DFT results

V_As (q = 0) in GaAlNAs (space group R3m, No. 160) (relative to the pure elements, supercell of 28 atoms) was studied in DFT-PBE (remark: doubtful: it includes the strain energy of another functional's geometry), where its E_form equals -1.35 eV.
Within MACE-MPA-0 (machine-learned potential), V_La (q = 0) in hexagonal lanthanum oxide (biaxially strained by +1% in the (0001) plane, supercell of 30 atoms, oxygen-rich) is found to have an E_form of 1.82 eV.
V_Se (q = 0) in pyrite-type zinc diselenide (space group Pa-3, No. 205) (Zn-rich environment, 24 atoms per supercell) was studied in DFT-PBEsol, where its E_form equals 0.39 eV.
Within DFT-PBEsol, V_P (q = 0) (site 3 of 4) in B2Al3P4As (space group R3m, No. 160) (relative to the pure elements, supercell of 40 atoms) is found to have an E_form of 3.07 eV.
Li_i (q = 0) in MgO (magnesium oxide) (space group R-3m, No. 166) (biaxially strained by -2.4% in the (111) plane, supercell of 32 atoms, magnesium-rich) was studied in DFT-PBE, where its E_form equals 5.83 eV.
Within PET-OMat-S (machine-learned potential), V_Ge (q = 0) in Si4C3Ge (space group Amm2, No. 38) (relative to the pure elements, supercell of 32 atoms) is found to have an E_form of -0.67 eV.
Within DFT-PBEsol, Se_Mo (q = 0) (site 1 of 3) in ordered W0.25Mo0.75Se2 (space group Pmm2, No. 25) (relative to the pure elements, supercell of 24 atoms) (remark: doubtful: it includes the strain energy of another functional's geometry) is found to have an E_form of 4.99 eV.
Within RPBE, Be_Si (q = 0) in Be2YNbSi2 (space group P-3m1, No. 164) (relative to the pure elements, supercell of 24 atoms) (remark: doubtful: it includes the strain energy of another functional's geometry) is found to have an E_form of 0.97 eV.
Within DFT-PBEsol, Ru_Cu (q = 0) in RuCuAl4 (space group P4/mmm, No. 123) (relative to the pure elements, supercell of 24 atoms) is found to have an E_form of -1.47 eV.
As_In (q = 0) (next to 2 As and 2 Sb) in ordered In0.5Al0.25Ga0.25As0.75Sb0.25 (space group Pm, No. 6) (relative to the pure elements, supercell of 32 atoms) was studied in DFT (r2SCAN), where its E_form equals 1.57 eV.
Within PET-OMat-S (machine-learned potential), V_Ge (q = 0) (site 9 of 15) in ordered Si0.0625Ge0.9375 (space group P3m1, No. 156) (Ge-rich environment, 48 atoms per supercell) is found to have an E_form of 2.35 eV.
Within PBE+D3(BJ), a neutral N vacancy (site 2 of 4) in GeSi2N4 (space group Cc) (28-atom cell, from the pure elements) (remark: doubtful: it includes the strain energy of another functional's geometry) is found to have an E_form of 4.18 eV.
Within DFT-PBEsol, a neutral F vacancy (site 2 of 3) in MgZn3F8 (space group Immm) (36-atom cell, from the pure elements) is found to have an E_form of 5.35 eV.
A neutral As-on-P antisite (site 1 of 3) in a sheet of Si2AsP (36-atom cell, from the pure elements) was studied in DFT (LDA) (remark: doubtful: it includes the strain energy of another functional's geometry), where its E_form equals 0.15 eV.
Within SevenNet-0 (machine-learned potential), V_Al (q = 0) (site 2 of 2) in ScInAl2O6 (space group R3, No. 146) (relative to the pure elements, supercell of 40 atoms) is found to have an E_form of 11.33 eV.
A neutral Si-on-Ge antisite in GeSi3 (space group R3m) (28-atom cell, Si-rich) was studied in DFT (r2SCAN) (remark: doubtful: it includes the strain energy of another functional's geometry), where its E_form equals 0.04 eV.
V_Nb (q = 0) in NbSiC2 (space group R3m, No. 160) (relative to the pure elements, supercell of 28 atoms) was studied in SevenNet-l3i5 (machine-learned potential), where its E_form equals 4.38 eV.
V_Se (q = 0) (site 1 of 2) in Cd3Hg3Se2Te4 (space group P1, No. 1) (relative to the pure elements, supercell of 24 atoms) was studied in DFT (LDA), where its E_form equals 2.03 eV.
A neutral Ti vacancy in TiMoSeTe3 (space group P3m1) (24-atom cell, from the pure elements) was studied in rev-vdW-DF2, where its E_form equals 3.46 eV.
Within rev-vdW-DF2, V_Te (q = 0) in α-molybdenum ditelluride (Te-rich environment, 24 atoms per supercell) is found to have an E_form of 2.89 eV.
Within PET-OMat-S+D3(BJ) (machine-learned potential), H_i (q = 0) in ZnSe (zinc selenide) (Zn-rich environment, 32 atoms per supercell) is found to have an E_form of 1.77 eV.
Ga_Sb (q = 0) (next to 3 Ga and 1 In) in ordered In0.4Ga0.6As0.6Sb0.4 (space group Cm, No. 8) (relative to the pure elements, supercell of 30 atoms) was studied in MACE-MPA-0 (machine-learned potential), where its E_form equals 0.78 eV.
A neutral S-on-Pb antisite in PbSnS2 (space group Amm2) (24-atom cell, from the pure elements) was studied in PET-OMat-S (machine-learned potential), where its E_form equals 2.55 eV.
Within PBEsol+D3(BJ), a neutral Mg-on-Cd antisite in MgCdS2 (space group P3m1) (36-atom cell, from the pure elements) (remark: doubtful: it includes the strain energy of another functional's geometry) is found to have an E_form of -1.59 eV.
Within PET-OMat-S (machine-learned potential), V_Cd (q = 0) in CdAl4 (space group R-3m, No. 166) (Cd-rich environment, 35 atoms per supercell) is found to have an E_form of -0.14 eV.
A neutral Ge interstitial in Si4CGe3 (space group Amm2) (32-atom cell, from the pure elements) was studied in MACE-MPA-0 (machine-learned potential), where its E_form equals 1.09 eV.
Within DFT (r2SCAN), a neutral Na vacancy in Na3OCl (space group Pm-3m) (35-atom cell, from the pure elements) (remark: doubtful: it includes the strain energy of another functional's geometry) is found to have an E_form of 2.71 eV.
Within DFT-PBE, V_Sr (q = 0) in SrAlSi (space group P-6m2, No. 187) (relative to the pure elements, supercell of 24 atoms) (remark: doubtful: it includes the strain energy of another functional's geometry) is found to have an E_form of 2.61 eV.
A neutral Ge vacancy (site 3 of 3) in SnGe5Se6 (space group Pm) (24-atom cell, from the pure elements) was studied in PET-MAD-S 1.6 (machine-learned potential), where its E_form equals 0.10 eV.
Within DFT-PBE, V_Si (q = 0) in alpha-cristobalite silica (space group P4_12_12, No. 92) (O-rich environment, 24 atoms per supercell) is found to have an E_form of 7.27 eV.
A neutral Zr vacancy in ZrAs2 (space group Pnma) (24-atom cell, Zr-rich) was studied in DFT (r2SCAN), where its E_form equals 4.53 eV.
Within DFT-PBEsol, H_i (q = 0) in Al2CTe (space group R3m, No. 160) (relative to the pure elements, supercell of 28 atoms) is found to have an E_form of -0.17 eV.